DFT results

r²SCAN run on cubic PtAl [Fm3̄m] finished: V/N = 16.5 Å³ per atom
PBE run on NaNiFeF6 [R3] finished: V/N = 13.1 Å³ per atom
vdW-DF-cx run on rhombohedral BiAs [R3m] finished: V/N = 27.4 Å³ per atom
r2SCAN+U run on BaMnI4 [I41/amd] finished: V/N = 48.9 Å³ per atom
PBE run on monoclinic Cs₃EuCl₆ [P2₁/c] finished: V/N = 40.8 Å³ per atom
r²SCAN run on tetragonal LuHO [P4/nmm] finished: V/N = 12.7 Å³ per atom
r²SCAN run on tetragonal LaPt₃Si [P4mm] finished: V/N = 18.7 Å³ per atom
r²SCAN run on tetragonal YFe₄Ge₂ [P4₂/mnm] finished: V/N = 15.2 Å³ per atom